- MoS2 monolayer with O on 5.7 S sites per nm², 1.40 nm² supercell: r2SCAN+rVV10 (remark: from a provisional projection) mean ICOHP per O–Mo bond, added O with 3 Mo neighbours -3.62 eV, mean ICOBI per O–Mo bond, added O with 3 Mo neighbors 0.55
- gas-phase reaction RuH2(CO)4 → RuH(CO)4 + H: a collision-limit estimate on CCSD(T)//PBE0-D3(BJ) (remark: not checked against measurements) log₁₀ of the upper-bound high-pressure-limit rate coefficient in s⁻¹ at 200 °C -17.4, log₁₀ of the upper-bound high-pressure-limit rate coefficient in s⁻¹ at 300 °C -11.3, log₁₀ of the upper-bound high-pressure-limit rate coefficient in s⁻¹ at 400 °C -7.1
- amorphous InGaZnO4 of low density (4.75 g/cm³), Ga atom (bonded to 4 O; 3.32 Å from the defect) at an O vacancy (charge 0; the missing O was bonded to 1 In and 2 Zn; nearest metals In at 2.0 Å, Zn at 2.2 Å, Zn at 2.6 Å, Ga at 3.1 Å and Ga at 3.3 Å): HSE06 on r2SCAN geometries (remark: such values missed their lab check; a learned potential made the glass; includes a lasting rearrangement of the glass) ⁷¹Ga quadrupole coupling constant (C_Q) 19.2 MHz
- gas-phase reaction HfI4 + cyclo[OSiH2OSiH2OSiH2] → Hf(OSiH2OSiH2OSiH2I)I3, second reactant: a molecular model of a siloxane ring of three Si; surface modeled: silica: transition-state theory with Eckart tunneling on PBE0-D3(BJ)//ωB97X-D3(BJ) (remark: not checked against measurements) log₁₀[k∞(100 °C)/(cm³ molec⁻¹ s⁻¹)] -22.3, log₁₀[k∞(200 °C)/(cm³ molec⁻¹ s⁻¹)] -20.7, log₁₀[k∞(300 °C)/(cm³ molec⁻¹ s⁻¹)] -19.6, log₁₀[k∞(400 °C)/(cm³ molec⁻¹ s⁻¹)] -18.8
- CsCl-type RhIn (space group Pm-3m), geometry optimized at the r²SCAN level: r2SCAN with spin–orbit coupling + Boltzmann transport with a constant mean free path (remark: the same calculation in r2SCAN missed its lab check; the lattice has imaginary phonons at 295 K in one or more functionals; the mean Hall coefficient's sign depends on the scattering that is assumed) ordinary Hall coefficient R0 in the weak-field limit at 295 K (negative for electron-like carriers) -1.89 ×10⁻¹⁰ m³/C
- cubic Mo (space group Im-3m), isolated 0.63 nm thick (100) slab, 4 layers of atoms, upper face decorated with ordered nitrogen adatoms at an areal density of 10.1 nm⁻²: RPBE on rescaled r2SCAN geometries (remark: functionals differ widely on its moments) largest atomic moment, m_max 0.22 μ_B, lowest signed atom-resolved magnetic moment (positive along the largest moment) -0.01 μ_B, Σμ_i over all atoms in the 5-atom cell 0.31 μ_B
- wurtzite AlN co-doped with B (4.17% of cation sites) and La (4.17% of cation sites), cell and ions relaxed to zero stress, single Al44B2La2N48 SQS cell: DFT (LDA) (remark: the same calculation in r2SCAN+rVV10 missed its lab check) high-frequency dielectric constant perpendicular to the c axis 4.80, high-frequency dielectric constant parallel to the c axis 4.96
- initially bare a-Al2O3 with 14.4 HF adsorbed per nm², removal of one surface atom as H2O(g), 1.11 nm² supercell: HSE06//r2SCAN+rVV10 (remark: not checked against measurements; a rebuilt layer, which a real surface needn't reach; an upper bound; one patch of a glass that a learned potential made; the slab may be too thin) energy cost of removal at the easiest site found, with any ligands abstracted from the surface 0.64 eV